Mg2BeCdS4 (R3m), In substituting for Cd (site 1 of 2), 1 in 6 by SOGGA (remark: doubtful: the moment doesn't fit the electron count, so bands are partly filled on this k-mesh) → net spin magnetisation per cell 0.778 Bohr magnetons, maximum site-projected spin moment 0.201 Bohr magnetons
GeSe2 (C2/m), I on the Se site (I_Se), 1 out of 24 by LDA (remark: doubtful) → net spin magnetisation per cell 0.000 Bohr magnetons, maximum site-projected spin moment 0.000 Bohr magnetons
Ta2SrBa3O9 (P-3m1), Cs on the Ba site (Cs_Ba) (12-fold site), dopant: Cs, 11.1% by r²SCAN → net spin magnetisation per cell 1 Bohr magnetons, maximum site-projected spin moment 0.115 Bohr magnetons
Zn3Cd2Mg3O8 (Cm), neutral Zn vacancy (V_Zn) (site 2 of 3), supercell of 32 atoms by GGA-PBEsol (remark: doubtful: the moment doesn't fit the electron count, so bands are partly filled on this k-mesh) → net spin magnetisation per cell 1.847 Bohr magnetons, maximum site-projected spin moment 0.293 Bohr magnetons
Ni7Ti (P-6m2), neutral interstitial He (He_i), supercell of 24 atoms by GGA-PBEsol (remark: doubtful) → net spin magnetisation per cell 2.798 Bohr magnetons
BaScAsO5 (C2/c), neutral As vacancy, 32-atom cell by N12 → net spin magnetisation per cell 1 Bohr magnetons, maximum site-projected spin moment 0.369 Bohr magnetons
zircon-type VYO4, Ba on the Y site (Ba_Y), 1 out of 6 by WC (remark: doubtful: the moment doesn't fit the electron count, so bands are partly filled on this k-mesh) → net spin magnetisation per cell 0.522 Bohr magnetons, maximum site-projected spin moment 0.053 Bohr magnetons
K2RbSbBr6 (R3), neutral Rb vacancy (V_Rb), supercell of 40 atoms by r2SCAN+D3(BJ) → net spin magnetisation per cell 1 Bohr magnetons, maximum site-projected spin moment 0.061 Bohr magnetons
CdBa2H6 (I4/mmm), neutral H vacancy (V_H) (2-fold site), supercell of 36 atoms by GGA-PBEsol (remark: doubtful) → net spin magnetisation per cell 0.481 Bohr magnetons, maximum site-projected spin moment 0.008 Bohr magnetons
Te4O9 (R-3), Pd on the Te site (Pd_Te) (6-fold site), 1 out of 8 by SOGGA11 (remark: doubtful: the moment doesn't fit the electron count, so bands are partly filled on this k-mesh) → net spin magnetisation per cell 0.530 Bohr magnetons, maximum site-projected spin moment 0.087 Bohr magnetons
In3GaN2As2 (Cm), neutral In vacancy (next to 1 N), 48-atom cell by optB88-vdW (remark: doubtful) → net spin magnetisation per cell 0.250 Bohr magnetons, maximum site-projected spin moment 0.130 Bohr magnetons
VHfF6 (Fm-3m), Cl on the F site (Cl_F), dopant: Cl, 4.17% by optB88-vdW → net spin magnetisation per cell 12 Bohr magnetons, maximum site-projected spin moment 2.679 Bohr magnetons